Calculated properties

Compound	Space group	Functional	Lattice constant a [Å]	Lattice constant b [Å]	Lattice constant c [Å]	Density [g/cm³]	Mean distance to the nearest neighbour [Å]	Β of the conventional cell [°]
Ge4SSe3	Pm	rev-vdW-DF2	4.370	3.844	10.93	5.061	2.541	90.32